Relaxed structures from a DFT study of these cases:
- an inhibitor layer of 1-hexene (bound by BuCHCH2 → C6H11* + ½ H2) on bare TiN(100)
- a full inhibitor layer of 1-hexene (bound by BuCHCH2 → C6H11* + ½ H2) on bare TiN(100)

They can include metastable forms and reference structures, such as a clean host or a free molecule. Learned potentials proposed many of the starting structures, and made any amorphous part.

A slab (C30H55N80Ti80), relaxed in r2SCAN+rVV10 with the first 80 atoms held:
245
Lattice="13.3585 0 0 0 13.3585 0 0 0 25" pbc="T T F"
N 0 0 6
N 6.679 0 6
Ti 4.676 0.668 6
Ti 11.355 0.668 6
N 2.672 1.336 6
N 9.351 1.336 6
Ti 0.668 2.004 6
Ti 7.347 2.004 6
N 5.343 2.672 6
N 12.023 2.672 6
Ti 3.34 3.34 6
Ti 10.019 3.34 6
N 1.336 4.008 6
N 8.015 4.008 6
Ti 6.011 4.676 6
Ti 12.691 4.676 6
N 4.008 5.343 6
N 10.687 5.343 6
Ti 2.004 6.011 6
Ti 8.683 6.011 6
N 0 6.679 6
N 6.679 6.679 6
Ti 4.676 7.347 6
Ti 11.355 7.347 6
N 2.672 8.015 6
N 9.351 8.015 6
Ti 0.668 8.683 6
Ti 7.347 8.683 6
N 5.343 9.351 6
N 12.023 9.351 6
Ti 3.34 10.019 6
Ti 10.019 10.019 6
N 1.336 10.687 6
N 8.015 10.687 6
Ti 6.011 11.355 6
Ti 12.691 11.355 6
N 4.008 12.023 6
N 10.687 12.023 6
Ti 2.004 12.691 6
Ti 8.683 12.691 6
Ti 0 0 8.112
Ti 6.679 0 8.112
N 4.676 0.668 8.112
N 11.355 0.668 8.112
Ti 2.672 1.336 8.112
Ti 9.351 1.336 8.112
N 0.668 2.004 8.112
N 7.347 2.004 8.112
Ti 5.343 2.672 8.112
Ti 12.023 2.672 8.112
N 3.34 3.34 8.112
N 10.019 3.34 8.112
Ti 1.336 4.008 8.112
Ti 8.015 4.008 8.112
N 6.011 4.676 8.112
N 12.691 4.676 8.112
Ti 4.008 5.343 8.112
Ti 10.687 5.343 8.112
N 2.004 6.011 8.112
N 8.683 6.011 8.112
Ti 0 6.679 8.112
Ti 6.679 6.679 8.112
N 4.676 7.347 8.112
N 11.355 7.347 8.112
Ti 2.672 8.015 8.112
Ti 9.351 8.015 8.112
N 0.668 8.683 8.112
N 7.347 8.683 8.112
Ti 5.343 9.351 8.112
Ti 12.023 9.351 8.112
N 3.34 10.019 8.112
N 10.019 10.019 8.112
Ti 1.336 10.687 8.112
Ti 8.015 10.687 8.112
N 6.011 11.355 8.112
N 12.691 11.355 8.112
Ti 4.008 12.023 8.112
Ti 10.687 12.023 8.112
N 2.004 12.691 8.112
N 8.683 12.691 8.112
N 0.001 0.002 10.234
Ti 4.673 0.702 10.235
Ti 11.326 0.652 10.223
Ti 0.693 2.011 10.211
Ti 7.351 1.964 10.247
N 12.024 2.669 10.237
Ti 3.332 3.319 10.245
Ti 10.016 3.347 10.234
N 8.014 4 10.241
Ti 6.007 4.653 10.228
Ti 12.681 4.684 10.227
N 4.009 5.336 10.247
N 10.69 5.339 10.246
Ti 2.013 6.012 10.235
Ti 8.714 6.015 10.214
N 0 6.682 10.24
N 6.676 6.673 10.239
Ti 11.328 7.332 10.232
Ti 4.647 7.358 10.221
N 2.671 8.009 10.246
N 9.353 8.022 10.245
Ti 0.701 8.684 10.224
Ti 7.369 8.674 10.223
N 12.026 9.345 10.243
N 5.348 9.359 10.24
Ti 3.313 10 10.223
Ti 10.015 10.032 10.236
N 1.333 10.692 10.25
N 8.015 10.692 10.247
Ti 6.023 11.387 10.235
Ti 12.696 11.353 10.23
N 4.012 12.025 10.246
N 10.687 12.017 10.246
Ti 2.016 12.694 10.235
Ti 8.69 12.705 10.245
N 6.675 0 10.261
N 2.671 1.333 10.253
N 9.353 1.34 10.257
N 5.35 2.674 10.254
N 1.333 4.014 10.251
Ti 12.021 2.69 12.216
Ti 8.024 4.003 12.226
Ti 4.012 5.348 12.238
Ti 0.007 6.672 12.23
Ti 6.678 6.681 12.217
Ti 5.348 9.35 12.222
Ti 12.022 9.357 12.222
Ti 8.018 10.683 12.244
Ti 4.006 12.03 12.229
Ti 0.01 13.347 12.216
N 4.65 0.674 12.331
N 11.392 0.678 12.296
N 0.642 2 12.287
N 7.38 2.012 12.341
Ti 1.332 3.995 12.332
N 8.664 6.002 12.311
N 11.381 7.361 12.326
Ti 9.345 8.004 12.331
N 0.656 8.671 12.325
N 3.367 10.031 12.32
Ti 1.337 10.668 12.344
Ti 6.673 0.005 12.406
Ti 2.649 1.344 12.419
Ti 9.385 1.311 12.406
Ti 5.347 2.673 12.373
N 10.027 3.343 12.365
N 3.353 3.353 12.351
N 6.022 4.684 12.351
N 12.681 4.684 12.35
Ti 10.689 5.362 12.425
N 2.007 6.006 12.372
N 4.688 7.347 12.378
Ti 2.678 8.019 12.413
N 7.335 8.683 12.353
N 10.022 10.007 12.37
N 6.006 11.344 12.378
N 12.696 11.353 12.354
Ti 10.705 12.014 12.365
N 2.006 12.682 12.369
N 8.676 12.683 12.363
C 6.224 0.179 14.724
C 2.144 1.561 14.663
C 10.424 5.695 14.663
C 2.479 8.288 14.677
H 8.082 9.704 14.733
C 10.596 12.104 14.741
H 1.223 0.996 14.785
C 9.628 1.055 14.779
H 4.363 2.286 14.84
C 5.399 2.587 14.79
H 13.255 3.209 14.785
C 0.856 3.728 14.838
H 0.151 5.766 14.776
H 8.041 7.096 14.827
H 5.233 13.099 14.821
C 10.677 0.126 14.865
H 8.657 0.589 14.918
C 6.34 1.571 14.902
C 1.992 2.962 14.904
H 5.054 4.716 14.913
H 9.59 5.042 14.91
C 10.149 7.084 14.883
H 1.633 7.646 14.902
C 8.935 7.723 14.865
C 2.248 9.677 14.898
H 0.141 9.774 14.853
C 1.058 10.368 14.869
H 9.625 11.644 14.882
H 0.2 12.344 14.871
H 11.679 0.55 14.979
H 11.456 11.5 15.008
H 7.348 1.931 15.087
H 9.065 3.11 15.076
H 2.902 3.521 15.128
H 6.73 4.258 15.065
H 11.352 5.348 15.115
H 11.016 7.729 15.05
H 3.418 7.91 15.081
H 3.136 10.292 15.068
H 2.969 1.091 15.2
H 7.016 12.928 15.156
H 10.769 2.818 15.264
H 1.803 5.57 15.344
C 5.713 3.951 15.355
C 0.806 5.121 15.389
C 8.732 9.107 15.4
H 9.695 9.625 15.44
C 0.929 11.748 15.443
H 1.885 12.273 15.354
C 9.782 2.384 15.477
H 7.125 11.062 16.621
H 12.745 7.134 16.725
C 0.285 5.165 16.829
H 7.144 8.561 16.75
C 8.084 9.124 16.787
H 12.913 0.345 16.927
C 5.594 4.045 16.877
H 12.692 4.624 16.879
C 0.486 11.743 16.91
C 9.58 2.292 16.992
H 5.11 6.156 16.971
H 12.905 11.186 16.998
H 6.837 5.812 17.08
H 8.641 1.758 17.187
H 4.597 3.705 17.181
H 6.305 3.344 17.328
H 8.74 4.269 17.279
C 0.103 6.585 17.343
H 1.045 7.138 17.322
C 7.822 10.54 17.282
H 8.746 11.124 17.31
H 1.246 0.353 17.416
H 10.373 1.664 17.415
C 5.846 5.459 17.382
H 10.482 4.202 17.503
H 0.982 4.611 17.466
H 8.735 8.587 17.485
H 1.228 11.185 17.491
C 0.315 13.145 17.48
C 9.553 3.653 17.674
H 7.392 10.544 18.285
H 13.087 6.593 18.368
H 5.791 5.52 18.47
H 0.006 13.115 18.526
H 9.407 3.561 18.752
